Simulation summary

Sm3WO7 (space group C2221), (0 1 1) facet; r²SCAN; surface formation energy: 0.9 J m-2
ZnGa2SiAs4 (space group I-42m), interstitial Al; the study of a defect in DD-RSH-CAM (with r2SCAN's lattice and size correction); donor level below the CBM (DD-RSH-CAM): 0.08 eV; DD-RSH-CAM acceptor transition level of the defect relative to the valence band maximum: 1.74 eV; DD-RSH-CAM energy separation between the deepest defect level and the nearer of the VBM and CBM: 0.66 eV
Cu2CdSiTeS3 (space group Cm); HSE; theoretical electronic band gap: 1.7 eV
SnMoO4 (space group Cmmm); r²SCAN; atomic volume: 12 Å3/atom
Ta2GeC (space group P63/mmc), (0001) facet; the study of adsorption in the RPA (on RPBE's orbitals and structures); RPA site-preference energy of CO (top minus best other site): 0.33 eV
Ca4As2Te (space group I-42d), (1 1 2) facet; r2SCAN+rVV10; surface formation energy: 0.9 J m-2
La5In2 (space group Ibam); r²SCAN; lowest antisite pair formation energy: 0.74 eV
BaHf4N6 (space group C2/m), (1 0 0) facet; r²SCAN; ionization potential: 1.3 eV
Rb2Cu2SnTe4 (space group Ibam); r2SCAN+rVV10; D_calc: 5.31 g/cm^3; ΔE vs. competing phases: 35 meV per atom; cohesive energy (E_coh): 3.16 eV/atom
Cs3PO4 (space group Pnma); r²SCAN; D_calc: 4.63 g/cm^3; ΔE vs. competing phases: -178 meV per atom; cohesive energy (E_coh): 4.45 eV/atom
CuIn3P2Te2 (space group P-4m2), (0 0 1) facet; r²SCAN; surface formation energy: 0.3 J m-2
Ni7Pd5 (space group C2/m); r²SCAN; theoretical electronic band gap: 0.0 eV
Ag2HgSiO4 (space group Pmn21); r²SCAN; D_calc: 7.38 g/cm^3; ΔE vs. competing phases: 73 meV per atom; cohesive energy (E_coh): 3.99 eV/atom
CsLaCdS3 (space group Cmcm); HSE; ΔHf: -1.6 eV/atom
MnCo3B4 (space group P21/m); r²SCAN; bulk elastic modulus: 285 GPa
PtGa (space group P4/mmm), (2 2 1) facet; r²SCAN (remark: perhaps lowered by a distortion); surface formation energy: 0.5 J m-2
PrMg2Ni9 (space group R-3m); r²SCAN (remark: 4f moments left out); net magnetization: 0.3 μB/atom
ErNiSn (space group Pnma), (1 0 0) facet, no spin; r²SCAN; workfunction: 2.7 eV
BaTiN2 (space group P4/nmm), start: r²SCAN; G0W0@r2SCAN; smallest direct quasiparticle gap from G0W0 on top of r2SCAN: 2.04 eV; energy of the minimum direct gap above Eg in r²SCAN-based G₀W₀: 0.17 eV
RbGe3As3 (space group Pnma); r²SCAN; modulus of rigidity: 12 GPa; elastic modulus: 28 GPa
RhPt (space group R-3m); r²SCAN (remark: +0.04 eV on another face); energy of oxygen adsorption with the regularized-restored SCAN (r²SCAN) functional: 0.67 eV
Ag5In2 (space group Cccm), (1 1 0) facet; RPA, on RPBE's structures (remark: relaxed again to a volume 8% larger than its try's); ΔE_ads of OH at the RPA level: 0.00 eV
BiSb15Br48 (space group Cm), (3 1 -1) facet; r2SCAN+rVV10; surface formation energy: 0.2 J m-2
YZr4Ru5 (space group R-3m); r²SCAN; net magnetization: 0.0 μB/atom
Sc2NiSi3 (space group Pmmn), (1 1 0) facet, no spin; r²SCAN; surface formation energy: 1.5 J m-2
CaAl2O4 (space group P21), compare: structure; PBEsol against the same structure relaxed again; PBEsol energy above the lower-energy polymorph reported for this attempt: 47 meV per atom
Ti6ZnSb (space group P-6m2), (0001) facet; r²SCAN; surface formation energy: 1.6 J m-2
LiBiO2 (space group P4/nmm); rev-vdW-DF2; ΔHf: -1.6 eV/atom
normal spinel Mg2TiO4; r²SCAN; ΔHf: -3.2 eV/atom [measured: formation enthalpy -2165 kJ/mol (298 K)]
In2TeSe4 (space group I4/m); r²SCAN; D_calc: 5.35 g/cm^3; ΔE vs. competing phases: 0 meV per atom; cohesive energy (E_coh): 2.95 eV/atom
ZrAgZn (space group P63/mmc); r²SCAN; D_calc: 8.30 g/cm^3; ΔE vs. competing phases: 40 meV per atom; cohesive energy (E_coh): 3.52 eV/atom; total density of states (TDOS) at EF: 0.46 per eV per atom
NiPt2Te2 (space group Ibam), (0 1 0) facet, no spin; r2SCAN+rVV10; workfunction: 4.6 eV